DFT results

- Pca2₁ HfO$_{2}$ with 3.12% Mg on cation sites, compensated by vacancies on 1.56% of O sites, (001) film, -1% biaxial strain, Hf$_{31}$MgO$_{63}$ SQS cell, single domain, axis 1 = long axis, axis 3 ∥ P (fluorite reference): DFT-PBEsol (remark: not checked against measurements) C$_{44}$ 87 GPa, C$_{55}$ 90 GPa, C$_{66}$ 130 GPa
- polar orthorhombic (Pca21) ZrO2 with Y on 12.5% of the cation sites and compensating vacancies on 3.12% of the O sites, with the dopants filling adjacent cation planes in turn, normal to the polar phase's c axis, stress-free, Zr28Y4O62 cell, single domain, axis 1 the long one and 3 along the polarization as counted from fluorite: DFT-PBEsol (remark: not checked against measurements; the polar phase is strongly distorted) C$_{44}$ 59 GPa, C$_{55}$ 56 GPa, C$_{66}$ 75 GPa
- Pca2₁ Hf$_{0.5}$Zr$_{0.5}$O$_{2}$ with 6.25% Ca on cation sites, compensated by vacancies on 3.12% of O sites, (001) film, +2% biaxial strain, Hf$_{15}$Zr$_{15}$Ca$_{2}$O$_{62}$ SQS cell, single domain, axis 1 = long axis, axis 3 ∥ P (fluorite reference): DFT-PBEsol (remark: not checked against measurements) C$_{44}$ 74 GPa, C$_{55}$ 58 GPa, C$_{66}$ 84 GPa
- polar orthorhombic (Pca21) HfO2 with In on 6.25% of the cation sites and compensating vacancies on 1.56% of the O sites, (111) film at -2% biaxial strain, one quasi-random Hf30In2O63 cell, single domain, axis 1 the long one and 3 along the polarization as counted from fluorite: DFT (r2SCAN) (remark: not checked against measurements) C$_{44}$ 92 GPa, C$_{55}$ 91 GPa, C$_{66}$ 127 GPa
- polar orthorhombic (Pca21) ZrO2 with Ba on 3.12% of the cation sites and compensating vacancies on 1.56% of the O sites, (111) film at 0% biaxial strain, one quasi-random Zr31BaO63 cell, single domain, axis 1 the long one and 3 along the polarization as counted from fluorite: r2SCAN+rVV10 (remark: not checked against measurements) C$_{44}$ 85 GPa, C$_{55}$ 83 GPa, C$_{66}$ 113 GPa
- polar orthorhombic (Pca21) HfO2 with N on 3.12% of the anion sites and compensating vacancies on 1.56% of the O sites, (111) film at +2% biaxial strain, Hf32O61N2 cell, single domain, axis 1 the long one and 3 along the polarization as counted from fluorite: DFT (r2SCAN) (remark: not checked against measurements) C$_{44}$ 84 GPa, C$_{55}$ 64 GPa, C$_{66}$ 107 GPa
- polar orthorhombic (Pca21) Hf0.5Zr0.5O2 with Gd on 6.25% of the cation sites and compensating vacancies on 1.56% of the O sites, (001) film at 0% biaxial strain, one quasi-random Hf15Zr15Gd2O63 cell, single domain, axis 1 the long one and 3 along the polarization as counted from fluorite: r2SCAN+rVV10 (remark: not checked against measurements) C$_{44}$ 87 GPa, C$_{55}$ 82 GPa, C$_{66}$ 117 GPa
- polar orthorhombic (Pca21) Hf0.5Zr0.5O2 with Ga on 3.12% of the cation sites and Ta on 3.12% of the cation sites, stress-free, one quasi-random Hf15Zr15GaTaO64 cell, single domain, axis 1 the long one and 3 along the polarization as counted from fluorite: hybrid DFT (HSE06) (remark: not checked against measurements) C$_{44}$ 89 GPa, C$_{55}$ 80 GPa, C$_{66}$ 121 GPa
- Pca2_1 HfO$_{2}$:(Al,Ce) with 6.25% Al and 3.12% Ce on the cation sublattice and 1.56% charge-compensating V_O on the O sublattice, cell and ions relaxed to zero stress, single Hf$_{29}$Al$_{2}$CeO$_{63}$ SQS cell, single-domain state, 1 along the long axis, 3 along P measured from the fluorite phase: DFT (r2SCAN) (remark: not checked against measurements) C$_{44}$ 86 GPa, C$_{55}$ 67 GPa, C$_{66}$ 113 GPa
- polar orthorhombic (Pca21) ZrO2 with N on 3.12% of the anion sites and compensating vacancies on 1.56% of the O sites, (001) film at 0% biaxial strain, Zr32O61N2 cell, single domain, axis 1 the long one and 3 along the polarization as counted from fluorite: DFT (r2SCAN) (remark: not checked against measurements) C$_{44}$ 81 GPa, C$_{55}$ 79 GPa, C$_{66}$ 112 GPa
- Lu/Nb co-substituted Pca2₁ HfO$_{2}$ (Lu on 6.25% of cation sites, Nb on 6.25% of cation sites), cell and ions relaxed to zero stress, single Hf$_{28}$Lu$_{2}$Nb$_{2}$O$_{64}$ SQS cell, single-domain state, 1 along the long axis, 3 along P measured from the fluorite phase: hybrid DFT (HSE06) (remark: not checked against measurements) C$_{44}$ 96 GPa, C$_{55}$ 87 GPa, C$_{66}$ 130 GPa
- polar orthorhombic (Pca21) ZrO2 with Sc on 6.25% of the cation sites and Mo on 3.12% of the cation sites, stress-free, one quasi-random Zr29Sc2MoO64 cell, single domain, axis 1 the long one and 3 along the polarization as counted from fluorite: hybrid DFT (HSE06) (remark: not checked against measurements) C$_{44}$ 82 GPa, C$_{55}$ 66 GPa, C$_{66}$ 106 GPa
- Al/Ta co-substituted Pca2₁ Hf$_{0.5}$Zr$_{0.5}$O$_{2}$ (Al on 6.25% of cation sites, Ta on 6.25% of cation sites), cell and ions relaxed to zero stress, single Hf$_{14}$Zr$_{14}$Al$_{2}$Ta$_{2}$O$_{64}$ SQS cell, single-domain state, 1 along the long axis, 3 along P measured from the fluorite phase: hybrid DFT (HSE06) (remark: not checked against measurements) C$_{44}$ 88 GPa, C$_{55}$ 66 GPa, C$_{66}$ 112 GPa
- Y/Ta co-substituted Pca2₁ ZrO$_{2}$ (Y on 12.5% of cation sites, Ta on 12.5% of cation sites), cell and ions relaxed to zero stress, single Zr$_{24}$Y$_{4}$Ta$_{4}$O$_{64}$ SQS cell, single-domain state, 1 along the long axis, 3 along P measured from the fluorite phase: DFT (LDA) (remark: not checked against measurements) C$_{44}$ 84 GPa, C$_{55}$ 88 GPa, C$_{66}$ 125 GPa
- polar orthorhombic ZrO$_{2}$ (space group Pca2_1) with 6.25% of the cations replaced by La and 3.12% of the anions replaced by F, cell and ions relaxed to zero stress, single Zr$_{30}$La$_{2}$O$_{62}$F$_{2}$ SQS cell, single-domain state, 1 along the long axis, 3 along P measured from the fluorite phase: r2SCAN+rVV10 (remark: not checked against measurements) C$_{44}$ 81 GPa, C$_{55}$ 77 GPa, C$_{66}$ 111 GPa
- Pca2₁ Hf$_{0.5}$Zr$_{0.5}$O$_{2}$ with 6.25% Er on cation sites, compensated by vacancies on 1.56% of O sites, (111) film, -2% biaxial strain, Hf$_{15}$Zr$_{15}$Er$_{2}$O$_{63}$ SQS cell, single domain, axis 1 = long axis, axis 3 ∥ P (fluorite reference): DFT (LDA) (remark: not checked against measurements) C$_{44}$ 86 GPa, C$_{55}$ 90 GPa, C$_{66}$ 128 GPa